B2GP-PLYP-D3(BJ)//ωB97X-D3(BJ) run on gas-phase ion-pair formation e⁻ + BBr3(py) → BBr3⁻ + pyridine⁺ + e⁻, py: pyridine (remark: not checked against measurements) finished: thermochemical threshold at 0 K = 9.55 eV